{"formula": "α-cristobalite SiO2(101) with 4.9 single silanols per nm²", "case": "C atom (in C12H34HfN4; bonded to 3 H and N; C-N 1.48 Å; one of 3 alike) of reacted Hf(NEtMe)4 (turned into C12H34HfN4 (with H2 from the slab, on O)), coverage 0.61 per nm²", "xc": "r2SCAN ΔSCF on r2SCAN+rVV10 geometries", "remark": "not checked against measurements; other products may be lower", "EB(C 1s) − EB(C 1s of C bonded to 3 H and one N in gaseous TEMAH) [eV]": 0.67, "initial-state contribution to the C 1s core-level shift relative to C bonded to 3 H and N in gas-phase Hf(NEtMe)4 [eV]": 1.19, "C 1s core-level shift (final-state part only) vs. C bonded to 3 H and N in gas-phase tetrakis(ethylmethylamino)hafnium [eV]": -0.52}
{"formula": "amorphous oxide with a metal composition of In:Ga:Zn = 1:3:2", "case": "O atom (bonded to 1 In and 2 Zn; to 1 In and 3 Zn without the defect; 3.45 Å from the defect) at an O vacancy holding one H (charge -1; as H on metal; the missing O was bonded to 2 Ga and 1 Zn; nearest metals Zn at 1.2 Å, Ga at 1.8 Å, Ga at 2.2 Å, Zn at 3.1 Å and Zn at 3.6 Å)", "xc": "HSE06 on r2SCAN geometries", "remark": "such values missed their lab check; a learned potential made the glass; metals trap two of the electrons, and in HSE06 such forms are almost never as stable as charge +1; includes a lasting rearrangement of the glass", "NQCC C_Q for ¹⁷O [MHz]": -6.01}
{"formula": "interstitial hydrogen in amorphous indium zinc oxide (In:Zn = 5:1)", "case": "mean over O[2In+1Zn] environments", "xc": "r2SCAN", "remark": "a learned potential made the glass; not checked against measurements", "ΔE relative to the O-site average, q = +1 [eV]": -0.30}
{"formula": "WOF3* → WF3* + O* on W(110)", "xc": "harmonic transition-state theory on RPBE//rev-vdW-DF2", "remark": "the barrier may be too low, as DFT didn't follow the whole path", "log10(kf/s⁻¹) at 200 °C": 5.0, "log10(kf/s⁻¹) at 300 °C": 6.3, "log10(kf/s⁻¹) at 400 °C": 7.2, "lg(k_rev/s⁻¹) at 300 °C, site-normalised, unit coverages": 2.8}